* [Au(OH)2(H2O)2]⁺(aq), square-planar geometry, singlet state: ωB97M-V/SMD//B3LYP-D4 with no outer waters lowest Wiberg bond order from Au to hydroxide 0.59, highest Wiberg bond order from Au to hydroxide 0.60, Wiberg bond order from Au to water 0.27